Computed values

## gas-phase dissociative electron attachment e⁻ + BCl3(NCMe) → BCl3⁻ + MeCN, NCMe: acetonitrile
ωB97M-V//ωB97X-D3(BJ) results
remark: not checked against measurements
thermochemical threshold energy at 0 K: -0.10 eV

## gaseous Ir(OH)3, name: trihydroxoiridium
ωB97M-V//ωB97X-D3(BJ) results
remark: not checked against measurements; spin-contaminated
anion vertical detachment energy: 2.32 eV

## a-WO3 surface (4.1 OH nm⁻²) representing the native oxide of tungsten, reaction EtOH → OEt* + H* (by O-H scission; EtOH = ethanol), 1.46 nm² cell
r2SCAN+rVV10 results
remark: not checked against measurements; one patch of a glass that a learned potential made
reaction energy (from the separated reactants to the adsorbed products): -0.66 eV

## rearranged form of amorphous SiO2 with F, one impact of a neutral 5 eV F atom, incident along the normal, aimed at a point 0.1 Å from the highest Si atom, on a line that passes 0.89 Å from F 0.8 Å above the top and 0.10 Å from Si 0.4 Å below the top, slab at 0 K, depths below the host's highest atom, negative above it
r2SCAN molecular dynamics results
remark: one trajectory, not a mean; a learned potential made the glass
kinetic energy of the projectile (at 1.3 fs): 5.02 eV
kinetic energy of the projectile (at 10.1 fs): 5.06 eV
kinetic energy of the projectile (at 19 fs): 4.42 eV
kinetic energy of the projectile (at 24.8 fs): 2.68 eV
kinetic energy of the projectile (at 32.3 fs): 1.87 eV
kinetic energy of the projectile (at 47 fs): 1.59 eV

## Σ37 (750)[001] symmetric tilt grain boundary in bcc Mo
DFT-PBEsol results
remark: not checked against measurements
work of separation: 5.02 J/m²

## Re-for-Ta substitution in amorphous Ta36Si14N50, mean over sites
DFT-r2SCAN results
remark: not checked against measurements; a learned potential made the glass; the electronic state varies in some hops; only 1 site gave a value; sites were chosen for an easy hop of the host's atom
barrier to hop into a neighbouring Ta vacancy: 1.75 eV
activation energy of the vacancy hop relative to Ta's own (barrier difference less binding): 1.95 eV

## β-Ga2O3 [C2/m], Na on Ga's site, in its lowest form at each charge
HSEsol results
remark: not checked against measurements
transition level above valence band (0/-1): 1.46 eV
pressure coefficient of the transition level's height above the valence band (0/-1): 3 meV/GPa
pressure coefficient of the transition level's depth below the conduction band (0/-1): 41 meV/GPa

## a-InGaZnO4 at a low density of 5.53 g/cm³, O atom (bonded to 2 In and 1 Ga; 3.34 Å from the defect) at an O vacancy (charge 0; the missing O was bonded to 1 In and 2 Ga; nearest metals Ga at 1.6 Å, In at 1.7 Å, Ga at 2.5 Å, Zn at 3.0 Å and Ga at 3.5 Å)
LAK on r2SCAN geometries results
remark: such values missed their lab check; a learned potential made the glass
quadrupole coupling C_Q of ¹⁷O: 4.25 MHz

## RuSi (ruthenium monosilicide) [#221], V_Ru–O complex, O next to 2 Si and 1 Ru
r2SCAN+rVV10 on rescaled r2SCAN geometries results
remark: not checked against measurements
binding energy of interstitial O to the vacancy (positive if they attract, without zero-point energy): 2.56 eV
binding energy of interstitial O to the vacancy (positive if they attract, with zero-point energy from r2SCAN): 2.55 eV

## Si (silicon), interstitial yttrium atom, net spin 0 μB at charge +3 and 1 μB at charge +2
HISS results
remark: such values missed their lab check
emission width at 0 K (electron capture at charge +3): 0.11 eV
emission width at 0 K (hole capture at charge +2): 0.12 eV

## W [Im-3m], Bi on W's site at the coherent twin boundary on (112)
PBEsol on r2SCAN geometries results
remark: not checked against measurements
segregation energy (on the site nearest the fault plane, negative if bound): -0.431 eV
segregation energy (on the lowest site near the fault, negative if bound): -0.591 eV

## the aqueous conversion of [Cu(C3H10N2)(H2O)]⁺ (distorted trigonal planar, singlet, ligand bound by 2 amine N) to [Cu(C3H10N2)(H2O)2]⁺ (tetrahedral, singlet, ligand bound by 2 amine N), balanced by liquid water; ligand, in any protonation state: 1,3-diaminopropane
ωB97M-V/SMD//B3LYP-D4 with no outer waters results
remark: not checked against measurements
standard Gibbs energy change at 25 °C: 8.0 kJ/mol

## monoclinic hafnium oxide, silicon on the hafnium site, charge -2
DFT-r2SCAN results
distance from Si to O (the nearest O): 1.76 Å
stretching force constant between Si and O (the nearest O): 8.3 eV/Å²
distance from Si to O (the 2nd nearest O): 1.77 Å
stretching force constant between Si and O (the 2nd nearest O): 7.6 eV/Å²
distance from Si to O (the 3rd nearest O): 1.83 Å
stretching force constant between Si and O (the 3rd nearest O): 4.5 eV/Å²

## SiO2 (amorphous, Si:OH = 6:1, model formula Si36O75H6), one Xe atom, at one cell's bottleneck, in a ring of 10 Si and 10 O atoms, centred 2.01 Å from the nearest atom of the undisturbed glass, closest contact Xe to O 2.88 Å
r2SCAN on r2SCAN+rVV10 geometries results
remark: not checked against measurements; the glass is a bond-switching model
barrier to permeation (highest point of the easiest path through the glass, relative to the free gas): 2.22 eV
barrier to diffusion (highest point of the easiest path through the glass, relative to the lowest site): 2.31 eV

## bare C54-TiSi2(001), etch step SF6(g) → 3 F (each on 1 Ti) + SF3 (on 1 Si) (SF6 breaking its S-F bond), 1.57 nm² cell
rev-vdW-DF2//r2SCAN+rVV10 results
remark: not checked against measurements; the surface is metastable, as it has a lower form
reaction energy (from the separated reactants to the product): -6.92 eV

## beta-MoB [Cmcm], r2SCAN structure, axes c < a < b
LAK + Boltzmann transport with a constant mean free path results
remark: not checked against measurements
transverse orbital magnetoresistance Δρ/ρ (averaged over three axes, with field times mean free path at 100 T nm): 0.74 %
transverse orbital magnetoresistance Δρ/ρ (averaged over three axes, with field times mean free path at 1000 T nm): 24 %
longitudinal orbital magnetoresistance Δρ/ρ (averaged over three axes, with field times mean free path at 100 T nm): 0.45 %
longitudinal orbital magnetoresistance Δρ/ρ (averaged over three axes, with field times mean free path at 1000 T nm): 16 %

## first transition state in the aqueous cleavage of the Ge-O bond of Ge(OH)3-OSi(OH)3 (a cluster model of SiGe's oxide) by HF, 3 further explicit waters, etchant at 1 mol/L, associative path; at this point: Ge-F forms
B3LYP-D4/C-PCM results
Ge-O distance (bond to the leaving group): 1.774 Å
magnitude of the imaginary frequency: 132 cm-1
Ge-F distance (forming bond): 2.404 Å
angle between the forming bond and the bond to the leaving group: 82 degrees

## elementary step CH3NC(CH3)O* + O* → CH3C(O)NCH2* + OH* on Ir(111)
harmonic transition-state theory on r2SCAN+rVV10//rev-vdW-DF2 results
remark: the same calculation in rev-vdW-DF2 missed its lab check on barriers
log10 of the forward rate constant in s⁻¹ (200 °C, per site at unit coverages): -3.1
log10 of the forward rate constant in s⁻¹ (300 °C, per site at unit coverages): -0.4
log10 of the forward rate constant in s⁻¹ (400 °C, per site at unit coverages): 1.5
log10 of the backward rate constant in s⁻¹ (300 °C, per site at unit coverages): 1.0

## reaction RuCp2* → Ru(Cp)* + (Cp)* on Ru(0001) precovered with 1.3 (Cp) per nm², 1.59 nm² cell
optB88-vdW//rev-vdW-DF2 results
remark: the same calculation in rev-vdW-DF2 missed its lab check on clean surfaces' barriers; DFT didn't follow the whole path
activation barrier from the adsorbed reactant: 1.52 eV
energy of the transition state relative to the gas-phase reactant: 0.62 eV

## the aqueous cleavage of the Si-O bond of Si(OSiH3)3-OSiH3 (a cluster model of SiO2) by OH⁻, 3 further explicit waters, etchant at 1 mol/L, associative path
r2SCAN-D4/SMD//B3LYP-D4 results
remark: this method missed its lab check
Gibbs energy of the reactant complex relative to the separated reactants (25 °C): 39.4 kJ/mol
Gibbs energy of the first transition state relative to the separated reactants (Si-O forms, 25 °C): 52.7 kJ/mol
Gibbs energy of the intermediate relative to the separated reactants (adduct, 25 °C): 5.1 kJ/mol
Gibbs energy of the second transition state relative to the separated reactants (Si-O breaks, 25 °C): 29.1 kJ/mol
Gibbs energy of the product complex relative to the separated reactants (25 °C): -13.1 kJ/mol

## gaseous SBr2, name: sulfur dibromide
B2GP-PLYP-D3(BJ)//ωB97X-D3(BJ) results
remark: not checked against measurements
vertical ionization energy: 9.15 eV
vertical electron affinity: 0.89 eV
adiabatic electron affinity: 2.25 eV
anion vertical detachment energy: 3.58 eV

## gas-phase reaction NbF4I → NbF4 + I
a collision-limit estimate on ωB97M-V//PBE0-D3(BJ) results
remark: not checked against measurements
log10 of an upper bound on the high-pressure rate constant in s⁻¹ (200 °C): -3.6
log10 of an upper bound on the high-pressure rate constant in s⁻¹ (300 °C): 0.0
log10 of an upper bound on the high-pressure rate constant in s⁻¹ (400 °C): 2.5

## a-TiO2 slab with 4.1 surface OH per nm², reaction O-H* + Hf(OiPr)4 → O-Hf(OiPr)3* + iPrOH (Hf(OiPr)4 = tetraisopropoxohafnium), 1.46 nm² cell, gas at 10 Pa
transition-state theory on optB88-vdW//r2SCAN+rVV10 results
remark: not checked against measurements; includes a surface proton's move; one patch of a glass that a learned potential made; the path is probably at a poor site
Arrhenius activation energy of desorption of the gaseous product (250 °C): 0.99 eV
log10 of the rate constant of desorption of the gaseous product in s⁻¹ (250 °C): 8.3

## one F atom replacing one O atom in amorphous In-Ga oxide (In:Ga atomic ratio 1:2), at an O site originally bonded to Ga at 1.86 Å, Ga at 1.87 Å, Ga at 2.06 Å, Fermi level at the conduction band minimum, against ½F2 and ½O2
DFT-HSE06 results
remark: a learned potential made the glass; not checked against measurements; one site in one model; includes a lasting rearrangement of the glass
formation energy (charge -1): 1.25 eV